First-principles data

r2SCAN+U gives CoCO3 (Cmcm, #63) an antiferromagnetic transition temperature of 47 K, a mean-field transition temperature TMF of 63 K, a Curie-Weiss temperature θCW of -28 K, a magnon band width of 14 meV, a maximum spin wave speed c_max of 4.4 km/s and a min. magnon speed of 2.6 km/s. Experiment gives CoCO3 (R-3c) a Néel temperature of 17.5 K and a Curie-Weiss temperature of -52 K.

DFT (r2SCAN) gives Pb2ZrTiO6 (Pm, #6) a CBM effective mass of 1.10 m_e.

DFT (r2SCAN) predicts that Zr2Au3Al2 (C2/m, #12) has a modulus of elasticity in shear of 63.3 GPa, a modulus of elasticity of 165 GPa, a Poisson ratio of 0.30, a ρ of 10.8 g cm⁻³, an incompressibility K of 140 GPa and a universal anisotropy index A^U of 0.21.

DFT (r2SCAN) predicts that Y3Pd2Si3 (Cmcm, #63) has a volume of 20 A^3/atom.

DFT (r2SCAN) predicts that LaPdGe3 (P2/m) has a ⟨q_Bader⟩(La) of 1.54 e, a ⟨q_Bader⟩(Pd) of -0.79 e and a ⟨q_Bader⟩(Ge) of -0.25 e.

r2SCAN+rVV10 gives C9H17NO6 (P21, #4) a number of electrons in occupied 2p states per N atom of 3.7 and an occupied N 2p band center relative to the valence band maximum of -6.58 eV.

r2SCAN+rVV10 shifted to the HSE06 gap gives SrLaAgS3 (Cmcm, #63) a threshold energy for direct absorption of 1 per micrometer of 3.18 eV, a computed energy difference ΔE (absorption onset minus band gap) of 0.47 eV, a threshold energy for direct absorption of 10 per micrometer of 3.84 eV, an absorption coefficient at 589 nm from direct transitions of 0.00 per μm and a photovoltaic efficiency limit of a 0.5 μm film from direct optical transitions of 2.9 %.

DFT (r2SCAN) predicts that TmFe6Ga6 (Immm, #71) (remark: metallic, and in good metals electrons carry most of the heat) has a bulk-to-shear modulus ratio of 1.79, a longitudinal wave velocity of 5.21 km/s, a transverse speed of sound of 2.95 km/s, a vm of 3.28 km/s, a Debye temperature θD of 404 K and a κL,min of 1.1 W/m-K.

DFT (r2SCAN) gives Eu5Ge3 (I4/mcm, #140) a number of electrons in occupied 4p states per Ge atom of 3.0 and an occupied Ge 4p band centre relative to EF of -1.54 eV.

DFT (r2SCAN) gives Nb2Ni2Ru (P4/mbm, #127) an EFG tensor eigenvalue Vzz for Nb of -2.38 ×10²¹ V/m², a quadrupole asymmetry parameter for niobium of 0.91, an absolute value of the nuclear quadrupole coupling constant of niobium of 18.4 MHz, a highest Nb NQR frequency of 2.85 MHz, an EFG tensor eigenvalue Vzz for Ni of 7.70 ×10²¹ V/m² and a quadrupole asymmetry parameter for nickel of 0.58.

hybrid DFT (HSE06) gives TlCuAsO4 (C2/c, #15) a computed electronic band gap of 3.4 eV.

r2SCAN+rVV10 shifted to the HSE06 gap gives FrMg4P3 (P4/mmm, #123) a RI at 589 nm (polarization ⊥ c) of 2.74 and an index of refraction along c at a wavelength of 589 nm of 2.71.

DFT (r2SCAN) gives Pd5In2Sn (I4/mmm) a ⟨q_Bader⟩(Pd) of -0.41 e, a ⟨q_Bader⟩(In) of 0.70 e and a ⟨q_Bader⟩(Sn) of 0.66 e.

DFT (r2SCAN) gives MnPt4 (I4/m, #87) a ρλ figure of merit along the worst transport axis of 16.0 ×10⁻¹⁶ Ω m².

DFT (r2SCAN) gives TiIr2Al3 (Pmc21, #26) a ratio of absorption cross-section to particle volume for a small sphere suspended in water at wavelengths of 400 to 700 nm of 11 μm²/μm³ and a ratio of absorption cross-section to particle volume for a small sphere suspended in water at wavelengths of 700 to 1350 nm of 4.3 μm²/μm³.

r2SCAN shifted to the HSE06 gap predicts that Lu6IrO12 (R-3) has a RI at 589 nm (polarization ⊥ c) of 3.14 and an index of refraction along c at a wavelength of 589 nm of 3.48.